DFT results

Crystal & Space group & System & Method & Remark & Result \\
\hline
La$_{3}$Rh$_{2}$In$_{3}$ & P31m & Hg$_{\mathrm{In}}$ center, 1 in 9 & r2SCAN+D3(BJ)-ATM+SOC & - & density of states within about 0.4 eV of the Fermi energy 0.691 states/eV per atom \\
SrInSn$_{4}$ & Immm & v$_{\mathrm{In}}^{0}$ center, 24-atom cell & HSEsol & - & density of states within about 0.4 eV of the Fermi energy 0.349 states/eV per atom \\
MgAg$_{2}$I$_{4}$ & I$\bar{4}$2m & - & GFN1-xTB (tight binding) & - & elastic tensor component C$_{33}$ 18.72 GPa; elastic tensor component C$_{44}$ 8.61 GPa; highest zone-center phonon frequency of the computed cell 259.4 cm^-1; ν (Hill average) 0.286; longitudinal sound velocity v$_{l}$ (polycrystalline) 2.042 km s⁻¹; transverse wave speed c$_{T}$ in a polycrystalline solid 1.118 km s⁻¹ \\
Ir$_{5}$Co & P$\bar{6}$2m & (10$\bar{1}$0) surface plane, 4.0 Å film & PBEsol & not the ground state; doubtful & net magnetization 0.5 μB per atom \\